{"compound": "TiTa₂C₃", "space_group": "Immm, #71", "system": "-1.5% isotropic strain within the (010) plane", "method": "GGA-PBE", "D(E) averaged from about 0.2 eV below to about 0.2 eV above EF [states/eV per atom]": 0.301, "elastic strain energy [meV/atom]": 12.02, "average in-plane normal stress (+ tensile, − compressive) [GPa]": -12.23}
{"compound": "GeSi4C5", "space_group": "R3m", "system": "at 5 GPa", "method": "GGA-PBEsol", "D(E) averaged from about 0.2 eV below to about 0.2 eV above EF [states/eV per atom]": 0.180}